Task: estimate the SevenNet-l3i5 (machine-learned potential) result for TaNbSi3C5 [P3m1].
Answer: E_form -0.08 eV atom⁻¹

Task: estimate the PBEsol result for Bi3Te2S2 [C2/m].
Answer: E_form -0.19 eV atom⁻¹

Q: What does PBEsol give for Rb2CsAsO4 [I-42m]?
A: The E_form is -1.67 eV atom⁻¹.

Q: What does HSE06 give for MoW6Ta [P4/mmm]?
A: The E_form is -0.06 eV atom⁻¹.

Q: What does r2SCAN give for PbSnRu [Ima2] (remark: doubtful: it includes the strain energy of another functional's geometry)?
A: The E_form is 0.09 eV atom⁻¹.

Q: What does HSE06 give for Al2Mg3O6 [R3m]?
A: The E_form is -2.83 eV atom⁻¹.

Q: What does PBEsol give for HfSn3S7Se [R3m]?
A: The E_form is -0.66 eV atom⁻¹.

Task: estimate the HSE06 result for YPtNi3Pd [Imma] (remark: doubtful: it includes the strain energy of another functional's geometry).
Answer: E_form -0.42 eV atom⁻¹

Task: estimate the PBEsol result for NiPt3Mo [C2/c].
Answer: E_form -0.26 eV atom⁻¹

Q: What does PBEsol give for C32H34N2O2Te2 [P-1] (remark: doubtful: it includes the strain energy of another functional's geometry)?
A: The E_form is -0.10 eV atom⁻¹.

Q: What does r2SCAN give for Ni2GdGe2 [I4/mmm] (remark: doubtful: it includes the strain energy of another functional's geometry)?
A: The E_form is -0.70 eV atom⁻¹.

Q: What does PBEsol give for Ta3C [Cmcm]?
A: The E_form is -0.13 eV atom⁻¹.

Q: What does rev-vdW-DF2 give for WReS2Te2 [P-3m1]?
A: The E_form is -0.28 eV atom⁻¹.

Task: estimate the r2SCAN result for Sn5PdSb4 [I4/mmm].
Answer: E_form 0.03 eV atom⁻¹

Q: What does rVV10 give for C10H10At2N2Pd [C2/m]?
A: The E_form is -0.11 eV atom⁻¹.

Task: estimate the RPA@r2SCAN result for MoHfS2Te2 [P3m1].
Answer: E_form -0.83 eV atom⁻¹

Q: What does AM05 give for GaFe5 [P-3m1] (remark: doubtful: it includes the strain energy of another functional's geometry)?
A: The E_form is -0.08 eV atom⁻¹.

Q: What does vdW-DF2 give for Rh8Nb [I4/mmm] (remark: doubtful: it includes the strain energy of another functional's geometry)?
A: The E_form is -0.09 eV atom⁻¹.

Task: estimate the mBEEF result for Pr2Ti2O5S2 [I4/mmm] (remark: doubtful: it includes the strain energy of another functional's geometry).
Answer: E_form -3.09 eV atom⁻¹

Task: estimate the PBEsol result for CoRh4Si2 [R-3m].
Answer: E_form -0.55 eV atom⁻¹

Task: estimate the r2SCAN result for NbTlBa2O6 [Fm-3m].
Answer: E_form -2.65 eV atom⁻¹

Task: estimate the HSE06 result for Zn2HgMgTe2Se2 [P1].
Answer: E_form -0.74 eV atom⁻¹

Task: estimate the SevenNet-l3i5 (machine-learned potential) result for SnU [Pm-3m].
Answer: E_form 0.06 eV atom⁻¹

Q: What does PET-OMat-S (machine-learned potential) give for AlMn3Ta2 [Cmmm]?
A: The E_form is -0.28 eV atom⁻¹.

Task: estimate the PBEsol result for KRbH2I4 [I4].
Answer: E_form -0.92 eV atom⁻¹

Q: What does MACE-MPA-0 (machine-learned potential) give for AlCuPtRu [F-43m]?
A: The E_form is -0.16 eV atom⁻¹.

Q: What does TM give for AlV2 [Cmcm]?
A: The E_form is -0.17 eV atom⁻¹.

Task: estimate the r2SCAN result for ZrCaK2Se4 [P2/m].
Answer: E_form -1.77 eV atom⁻¹

Q: What does r2SCAN give for ZnAlSbS [R3m]?
A: The E_form is -0.54 eV atom⁻¹.

Task: estimate the MACE-MPA-0 (machine-learned potential) result for HgCdO2 [I-42d].
Answer: E_form -0.72 eV atom⁻¹

Q: What does MS-B86bl give for Ni4GeSi [P4/mmm] (remark: doubtful: it includes the strain energy of another functional's geometry)?
A: The E_form is -0.27 eV atom⁻¹.

Task: estimate the rev-vdW-DF2 result for Re3S3SeTe2 [Cm].
Answer: E_form -0.19 eV atom⁻¹